| Compound | Symmetry | Theory | Lowest Γ-point phonon frequency excluding acoustic modes (imaginary reported as negative) [cm^-1] |
|---|---|---|---|
| Sr6In2O | Fm-3m | MACE-MPA-0 (machine-learned potential) | -30.04 |
| NbIr2 | C2/m | MACE-MPA-0 (machine-learned potential) | 81.55 |